| compound | space group | system | theory | result |
|---|---|---|---|---|
| SrPa2O6 | Immm | - | an optimally tuned hybrid (PBE-based) | short-range HFX fraction α$_{SR}$ (tuned) 22.6 %; mean-square spread of the Wannier orbital chosen for optimal tuning 1.27 Å² |
| Ba3 Fe1 S5 | I4/mcm | - | r2SCAN+rVV10 | largest atomic magnetic moment 3.19 μB; J$_{s}$ 0.20 T; magnitude of the spin polarization at the Fermi level 100 %; magnetic energy difference ΔE = E$_{other}$ − E$_{FM}$ (lowest-energy other order) 46 meV per magnetic atom |
| Pd1 Sb1 Ti1 | P4/nmm | - | PBE | enthalpy of formation -0.50 eV atom⁻¹ |
| H2 Mg1 O5 P2 | Fdd2 | - | PBE | magnetic moment per atom 0.00 Bohr magnetons per atom |
| Cu3 O12 Re2 W2 | C2/m | - | r2SCAN | calculated density 9.03 g/cm^3; energy above the lowest-energy combination of other phases 143 meV per atom; cohesive energy 5.62 eV atom⁻¹; density of states at the Fermi level 0.34 per eV per atom |
| Lu2 O7 Sn2 | Fd$\bar{3}$m | - | DD-RSH-CAM with spin-orbit coupling | calculated E$_{g}$ 5.70 eV |
| I1 Nb1 S1 | F$\bar{4}$3m | - | r2SCAN+rVV10 | enthalpy of formation -1.04 eV atom⁻¹ |
| Ra3NiO5 | I4/mcm | - | r2SCAN+U | calculated density 8.19 g/cm^3; energy above the lowest-energy combination of other phases 54 meV per atom; density of states at the Fermi level 0.30 per eV per atom |
| O1 Si1 Zr1 | P4/nmm | - | r2SCAN | enthalpy of formation -1.94 eV atom⁻¹ |
| Ca2Os2Al2B | I4/mmm | - | r2SCAN | calculated E$_{g}$ 0.00 eV |
| Ca1 Cs6 P2 Te1 | R$\bar{3}$m | - | PBE | atomic volume 54.2 Å3/atom |
| Te2 Th1 | P$\bar{3}$m1 | compare: structure | PBE against the same structure | GGA-PBE energy difference, this structure minus the lower one in the trial report 27 meV per atom |
| Mg2ZrBr6 | R3m | - | r2SCAN+rVV10 | atomic volume 25.7 Å3/atom |
| LiLuW2O8 | C2/c | - | HSE06 | magnetic moment per atom 0.00 Bohr magnetons per atom |
| KAu3Tl2As2 | R-3m | - | r2SCAN+rVV10 | B$_{0}$ 36 GPa |
| F1 I3 Th1 | C2/m | - | r2SCAN+rVV10 | magnetic moment per atom 0.00 Bohr magnetons per atom |
| F6 Mg1 Si1 | R$\bar{3}$ | - | r2SCAN+rVV10 | calculated density 2.88 g/cm^3; cohesive energy 5.04 eV atom⁻¹ |
| CsLu2F7 | Cmmm | - | HSE06 | atomic volume 17.2 Å3/atom |
| Ac1 Al2 Ni1 | Cmcm | - | r2SCAN | enthalpy of formation -0.54 eV atom⁻¹ |
| Ag2 Te1 | R3 | - | PBE | calculated smallest direct gap 2.30 eV |
| Sr2BN2(N3) | C2/m | - | r2SCAN | energy above the lowest-energy combination of other phases 46 meV per atom |
| RhO(OH) | Pmn21 | - | r2SCAN | calculated density 6.85 g/cm^3 |
| Mg2PdAg | Fm-3m | - | PBE | enthalpy of formation -0.48 eV atom⁻¹ |
| Hg3 Se1 Te2 | P3$_{1}$12 | - | r2SCAN+rVV10 | magnetic moment per atom 0.00 Bohr magnetons per atom |